formula  space group  case  method  remark  shortest distance between two atoms [Å]
SnZnSi₂O₆  C2/c, no. 15  -  DFT (r2SCAN)  -  1.612
Pt₂NiTe₃  C2/m, no. 12  -  DFT-PBEsol  doubtful  2.490
η2-AlCu  C2/m, no. 12  -  DFT (LDA)  -  2.349
(100)-oriented θ-Al₂Cu surface  -  12.2 Å film  DFT-PBE  doubtful: the k-mesh, or the interpolation on it, may be too coarse  2.420
SnGe₂Se₃  Cm, no. 8  -  DFT-PBEsol  -  2.628
MgV₂O₆ (magnesium metavanadate)  C2/m, no. 12  -  DFT-PBEsol  -  1.635
Al₂In₂BP₅  Cm, no. 8  -  DFT (r2SCAN)  -  1.990
Hf₂Ta₃  C2/m, no. 12  -  DFT (LDA)  -  2.787
FeAsS (iron arsenic sulfide)  P2₁/c, no. 14  -  DFT (LDA)  -  2.147
ordered W₀.₅Mo₀.₅Si₂  C2/m, no. 12  -  DFT-PBEsol  -  2.586
ordered CdSe₀.₂₅Te₀.₇₅  Cm, no. 8  -  DFT-PBE  -  2.717
SnGe2N4  P21/m  -  DFT-PBE  -  1.858
In3Al2PAs4  Cm  -  DFT-PBE  -  2.384
rock-salt LiCl  Fm-3m  (001) surface, 7.7 Å film  DFT-PBEsol  doubtful  2.441
TaWSi₄  C2/m, no. 12  -  DFT-PBEsol  -  2.621
LiAg2  P2/m  -  DFT-PBEsol  -  2.736